We ran RPBE on r2SCAN+rVV10 geometries on a short-circuited W(110)/Hf0.5Zr0.5O2(001)/W(110) capacitor with a polar Pca2_1 film (8 cation planes thick, ordered alloy, bcc W strained to fit the film, abrupt single-domain model, polarization counted from cubic fluorite, with Sc in place of all the outermost cations and 1/2 O removed for each outermost cation at its top interface, at the top electrode) (remark: the same calculation in r2SCAN+rVV10 missed its lab check; includes any change in the interface's bonding) and found that its change in the electron barrier on polarization switching (pointing away from the electrode minus toward it) is 1.46 eV. When gaseous CCl2 (name: dichloromethylene) is calculated with binary-encounter-Bethe (BEB) theory on G0W0 levels//ωB97X-D3(BJ) (remark: this method missed its lab check), the peak total electron-impact ionization cross section is 8.53 Å². We ran r2SCAN on HSE06 geometries on Sn_{C}–Mg_{C} in diamond (C) (spin-1/2 center with charge -1 and roughly C1 symmetry) and found that its net spin on all the C atoms is 0.98 electrons, its net spin on all the Mg atoms is 0.01 electrons and its net spin on all the Sn atoms is 0.01 electrons. We ran r2SCAN + transition-state theory on hydrogen interstitial (H_i) in amorphous In-W oxide with In:W = 5:1 (remark: a learned potential made the glass; the activation energy is too high, to judge by measurements on In-Ga-Zn oxides) and found that its standard deviation over samples of the activation energy of the defect's diffusivity (charge +1, 100 to 400 °C) is 0.22 eV. When N2H4* dissociation to 2 NH2* on the Mo(110) surface covered with 3.6 PF3 per nm² (lateral cell area: 1.12 nm²) is calculated with harmonic transition-state theory on r2SCAN+rVV10//rev-vdW-DF2 (remark: the same calculation in rev-vdW-DF2 missed its lab check on clean surfaces' barriers; any barrier to entering the layer is left out), the log10 of the reaction probability per collision from the gas (300 °C, if the layer doesn't block it) is 0.0. When Au on In's site in zinc-blende InP in F-43m (in its lowest form at each charge) is calculated with DFT-r2SCAN, the lowest principal value of the elastic dipole (positive if it expands the crystal) (charge -1, Fermi level at the valence band top) is -6.8 eV, the middle principal value of the elastic dipole (positive if it expands the crystal) (charge -1, Fermi level at the valence band top) is -2.1 eV and the highest principal value of the elastic dipole (positive if it expands the crystal) (charge -1, Fermi level at the valence band top) is -2.1 eV. We ran PBEsol on HSE06 geometries on Ni_{Ti} in anatase TiO2 (charge +1, spin 1/2, about Cs symmetry, nucleus: O with 1 Ni at 1.88 Å and 2 Ti at 1.96 to 1.99 Å, 2.6 Å from the atom with the most spin, mean of 2 alike) (remark: a lower, rearranged state exists) and found that its isotropic ¹⁷O hyperfine coupling a is -3.81 MHz, its axial ¹⁷O hyperfine coupling b (A∥ = a + 2b) is -5.48 MHz, its quadrupole coupling eQVzz/h of ¹⁷O is -6.52 MHz and its net spin on the atom (in its Voronoi cell) is 0.026 electrons. We ran optB88-vdW//rev-vdW-DF2 on Ta(CH3OH)(CH3O)(NH2)* → Ta(CH3O)(NH2)* + CH3OH* on TaN(10-11) (ε phase, N-term.) (remark: this method puts whole depositions too far uphill) and found that its reaction energy (each species adsorbed separately) is -0.38 eV. When a free-standing 1.08 nm thick (001) film of Al3Zr in I4/mmm (D023 structure, 7 atomic layers, both faces Al-terminated and cut 2.14 Å above the next Al/Zr layer, 300 K, current along [110]) is calculated with PBEsol on rescaled r2SCAN geometries (remark: not checked against measurements), the ballistic conductance per width is 7.93 G₀/nm, the ballistic conductance per cross-sectional area is 0.572 ×10¹⁵ S/m², the ratio to the bulk's ballistic conductance per area is 1.32 and the ratio to the bulk's conductivity (at the same constant relaxation time) is 1.17. When an adsorbed Ta monomer on compressively strained Cu(110) (3%, biaxial) is calculated with transition-state theory on RPBE with r2SCAN+rVV10's prefactor (remark: not checked against measurements; the adatom is metastable, as it's lower once it enters or rearranges the surface; the adatom is partly embedded, or the surface buckles under it), the rate per path of hopping in the second easiest direction (25 °C) is 4.1e-30 s⁻¹, the rate per path of hopping in the second easiest direction (100 °C) is 1.2e-21 s⁻¹, the rate per path of hopping in the second easiest direction (250 °C) is 5.3e-12 s⁻¹ and the rate per path of hopping in the second easiest direction (400 °C) is 1.2e-06 s⁻¹. We ran ωB97M-V/SMD//B3LYP-D4 on the second transition state in the aqueous cleavage of the Si-N bond of Si(OSiH3)(NH2)2-NHSiH3 (a cluster model of silicon oxynitride) by two HF (3 further explicit waters, etchant at 1 mol/L, its parts already together, associative path; at this point: 2 H transfers) and found that its Si-N Wiberg bond order (bond to the leaving group) is 0.79, its intrinsic atomic orbital charge on the central Si is 1.82 e and its intrinsic atomic orbital charge on the leaving N is -1.18 e. We ran r2SCAN with HSE06 band edges on vanadium at the Ti position in cubic SrTiO3 in Pm-3m (remark: less sure for a partly filled d or f shell; the host's gap is unsure; this method missed its lab check) and found that its transition level above valence band (+1/0) is 2.24 eV and its transition level below conduction band (+1/0) is 1.09 eV.